1. tetragonal tantalum trialuminide (Al₃Ta) (space group No. 139), O in an interstitial position next to an Al vacancy defect, vacant Al 2b site, D0_22 (TiAl3-type) lattice: RPBE + defect scattering theory (remark: not checked against measurements; only the initial slope, as a whole at.% may add far less; spin-orbit coupling would change it; probably only metastable against splitting into two defects) residual resistivity in the dilute limit (averaged over directions) 173 μΩ cm per at.%
2. transition state for diffusion of N into the Mo/Si-terminated tetragonal MoSi2(110) surface, θ_N = 9.3 nm⁻² (5 atoms/cell), least-bound adatom between its lowest on-surface minimum and its lowest subsurface minimum at depth ≤ 2.15 Å, rest of the adlayer still adsorbed: rev-vdW-DF2 (remark: the layer reconstructs the surface, and other reconstructions may be lower; a whole plane shifted sideways, so it may depend on the slab's size) largest displacement of a host atom (in the cell, from all its N atoms together) 1.38 Å, strain energy of the host lattice (in the cell, from all its N atoms together) 3.53 eV